DFT results

r²SCAN predicts that Cu2MgSiSeS3 [Pmn21] has a density of 3.80 g/cm³, an energy above competing phases of 12 meV/atom and a cohesive energy of 3.98 eV/atom. r²SCAN predicts that BaSbO$_{2}$Cl [Cmcm] has a shear modulus of 23 GPa and a Young's modulus of 60 GPa. r²SCAN+rVV10 predicts that Ba$_{2}$MgH$_{6}$ [P$\bar{3}$m1] has a magnetic moment of 0.00 μB/atom. r²SCAN predicts that C14 Laves phase TiFe$_{2}$ has a magnetic moment of 1.14 μB/atom.